First-principles data

| crystal | symmetry | functional | bulk modulus [GPa] |
|---|---|---|---|
| Ni3Pt5Si4 | I-42m, No. 121 | PET-OMat-S (machine-learned potential) | 185 |